DFT results

| compound | case | method | remark | result |
|---|---|---|---|---|
| amorphous SiO2 with 4.1 OH per nm² | benzaldehyde adsorbed, 1.45 nm² cell | r2SCAN+rVV10 | not checked against measurements; one patch of a glass that a learned potential made; the slab has a lower form | E_ads of the molecule (negative = bound) -1.34 eV |
| InGaZnO4 in the amorphous state | O atom (bonded to 2 In and 1 Ga; to 2 In, 1 Ga and 1 Zn without the defect; 1.95 Å from the defect) at an O vacancy (charge +2; the missing O was bonded to 1 In, 1 Ga and 1 Zn; nearest metals In at 2.1 Å, Zn at 2.2 Å, Ga at 2.4 Å, Zn at 2.9 Å and Zn at 3.0 Å) | r²SCAN | such values missed their lab check; a learned potential made the glass | ¹⁷O quadrupole coupling constant (C_Q) 6.12 MHz; η (EFG) 0.09 |